Calculated properties

Calculations on the band of the Mo-F stretch of F bonded to Al and Mo (the 2nd highest in wavenumber of 3 such; one mode per cell) at the reacting site after the step MoF6 → MoF5* + F* on bare Al(111) (1.1 nm² cell) with rev-vdW-DF2 (remark: not checked against measurements; the product may have lower forms) yield an infrared intensity (per cell, field normal to the surface) of 0.8 km/mol.
With PBEsol, we obtain for the band of the O-H stretch of hydrogen-bonded OH bonded to Si (the higher in wavenumber of 2 such; one mode per cell) at the reacting site after the step O-SiMe3* + SiH2(NEt2)2 → O-SiH2(NEt2)* + SiMe3(NEt2) (earlier: SiMe3(NMe2) binds at O-H and loses NMe2 as HNMe2) on α-cristobalite SiO2(101) with 4.9 single silanols per nm² (1.6 nm² cell) (remark: not checked against measurements; the product may have lower forms; rough, from few k-points) an infrared intensity (per cell, summed over both in-plane directions) of 1100 km/mol.
With rev-vdW-DF2, we obtain for the band of the bend of CH bonded to three Si (mixed with the scissor of AsH2 bonded to Si; 3 modes per cell) at the reacting site after the step AsH3(g) → AsH2* + H* (at the two atoms of one dimer (bare Si and bare C)) on bare silicon (001) surface with a 2×1 reconstruction (2.4 nm² cell) (remark: not checked against measurements; the product may have lower forms) an infrared intensity (per cell, field normal to the surface) of 2.0 km/mol.
With r²SCAN+rVV10, we obtain for the band of the skeletal bend at N bonded to two C, Ge and Hf (mixed with the Ge-N stretch of N bonded to two C, Ge and Hf; skeletal bend at Hf bonded to two Ge and three N; the 2nd highest in wavenumber of 3 such; 3 modes per cell) at the reacting site after the step Hf(NEtMe)4 → Hf(NEtMe)3* + NEtMe* on clean germanium (100) surface with p(2×2) dimer buckling (1.3 nm² cell) (remark: not checked against measurements; the product may have lower forms) an infrared intensity (per cell, field normal to the surface) of 9.7 km/mol.
With r²SCAN+rVV10, we obtain for the band of the bend of GeH bonded to three Si (2 modes per cell) at the reacting site before the step O-H* + HfCl4 → O-HfCl3* + HCl on Si0.5Ge0.5(100) in which the dimer Si carries OH and the dimer Ge carries H, alternating sides along the row (1.2 nm² cell) (remark: not checked against measurements; one random arrangement of the alloy) an infrared intensity (per cell, field normal to the surface) of 0.8 km/mol.
Calculations on the band of the symmetric Si-H stretch of SiH3 bonded to Si (2 modes per cell) at the reacting site after the step Si2H6(g) → SiH3* + SiH3* (at the two atoms of one dimer (bare Si and bare Si)) on Si0.75Ge0.25(001)(2×1) with chemisorbed H on all spectator sites (2.4 nm² cell) with PBEsol (remark: not checked against measurements; the product may have lower forms; rough, from few k-points) yield an infrared intensity (per cell, summed over both in-plane directions) of 70 km/mol.
With PBEsol, we obtain for the band of the rock of CH3 bonded to C (mixed with the wag of CH2 bonded to C and Zn; the 2nd highest in wavenumber of 4 such; 2 modes per cell) at the reacting site after the step ZnEt2 → ZnEt* + Et* on Ru(0001), with a quarter layer of O in hcp hollows (2×2) (1.0 nm² cell) (remark: not checked against measurements; the product may have lower forms) an infrared intensity (per cell, field normal to the surface) of 29 km/mol.
Calculations on the band of the bend of OH bonded to two Hf (the highest in wavenumber of 6 such; one mode per cell) at the reacting site before the step O-H* + O-HfCl3* → (O)2HfCl2* + HCl (earlier: HfCl4 binds at O-H and loses Cl as HCl) on amorphous HfO2 with 6.7 OH/nm² (1.2 nm² cell) with r²SCAN+rVV10 (remark: not checked against measurements; one small patch, and a learned potential made the glass) yield an infrared intensity (per cell, field normal to the surface) of 5.1 km/mol.
Calculations on the band of the Al-O stretch of O bonded to Al, Ga and In (mixed with the Ga-O stretch of O bonded to Al, Ga and In; the higher in wavenumber of 2 such; one mode per cell) at the reacting site after the step O-H* + O-AlMe2* → (O)2AlMe* + CH4 (earlier: AlMe3 monomer binds at O-H and loses Me as CH4) on amorphous InGaZnO4 with 6.9 OH per nm² (1.2 nm² cell) with PBEsol (remark: not checked against measurements; one small patch, and a learned potential made the glass; another conformer than in r2SCAN+rVV10; the product may have lower forms; rough, from few k-points) yield an infrared intensity (per cell, summed over both in-plane directions) of 190 km/mol.
Calculations on the band of the Si-N stretch of NH2 bonded to Si (3 modes per cell) at the reacting site before the step N-H* + Ru(EtCp)(dmpd) → N-Ru(EtCp)* + Hdmpd (dmpd = 2,4-dimethylpentadienyl) on β-Si3N4(0001) (NH2: 6.0 nm⁻², NH: 6.0 nm⁻²) (1.5 nm² cell) with PBEsol (remark: not checked against measurements; rough, from few k-points) yield an infrared intensity (per cell, summed over both in-plane directions) of 370 km/mol.
With r²SCAN+rVV10, we obtain for the band of the O-H stretch of hydrogen-bonded OH bonded to Si (11 modes per cell) at the reacting site before the step O-H* + HfCl4 → O-HfCl3* + HCl on 4H-SiC(0001) surface with each topmost Si atom terminated by one OH group (1.0 nm² cell) (remark: not checked against measurements; an idealized termination) an infrared intensity (per cell, field normal to the surface) of 130 km/mol.
With rev-vdW-DF2, we obtain for the band of the Al-O stretch of OH bonded to two Al (5 modes per cell) at the reacting site before the step O-H* + O-HfCl3* → (O)2HfCl2* + HCl (earlier: HfCl4 binds at O-H and loses Cl as HCl) on hydroxylated α-Al2O3(0001), with 15.3 bridging OH per nm² (1.4 nm² cell) (remark: not checked against measurements; less sure, as it couples to atoms that were held) an infrared intensity (per cell, field normal to the surface) of 19 km/mol.